Computed values

[ωB97X-D3(BJ)] transition state for the insertion reaction SiHCl₃ + GeH₂ → GeH₂ClSiHCl₂ in the gas phase, singlet PES: imaginary frequency ν‡ (absolute value) = 183 cm-1, overall charge on the first reactant's atoms by Hirshfeld (stockholder) partitioning = 0.00 e
[ωB97X-D3(BJ)] the transition state of the gas-phase insertion GeH4 + SiF2 → GeH3SiHF2, singlet path: imaginary frequency ν‡ (absolute value) = 653 cm-1, overall charge on the first reactant's atoms by Hirshfeld (stockholder) partitioning = 0.11 e
[ωB97X-D3(BJ)] the transition state of the gas-phase protolysis PtCl2(CO)2 + CH3C(O)OH → Pt(CH3C(O)O)Cl(CO)2 + HCl, singlet path, step 2 of 2: imaginary frequency ν‡ (absolute value) = 534 cm-1, overall charge on the first reactant's atoms by Hirshfeld (stockholder) partitioning = 0.02 e
[ωB97X-D3(BJ)] transition state for the gas-phase ligand-exchange reaction SnCl₂ + GeH₄ → SnHCl + GeH₃Cl, singlet PES: imaginary frequency ν‡ (absolute value) = 347 cm-1, length of the additional Sn-Ge bond between the two reactants = 3.25 Å, MBO(Sn–Ge) for the additional bond between reactants 1 and 2 = 0.20, overall charge on the first reactant's atoms by Hirshfeld (stockholder) partitioning = -0.06 e